Computed values

ZrO2 (Pca21), N on O's site, on the 4a site with 3 Zr + 1 O neighbours at a mean 2.23 Å; DFT-r2SCAN; QTAIM charge of the N atom with the defect in the +5 charge state: 0.37 e; QTAIM charge of the N atom with the defect in the +4 charge state: 0.05 e; QTAIM charge of the N atom with the defect in the +3 charge state: -0.26 e; QTAIM charge of the N atom with the defect in the +2 charge state: -0.51 e; QTAIM charge of the N atom with the defect in the 0 charge state: -1.26 e; QTAIM charge of the N atom with the defect in the -1 charge state: -1.65 e
4H-SiC (P63mc), N on C's site, on the 2b site with 4 Si neighbours at a mean 1.88 Å; DFT-r2SCAN; QTAIM charge of the N atom with the defect in the +1 charge state: -2.38 e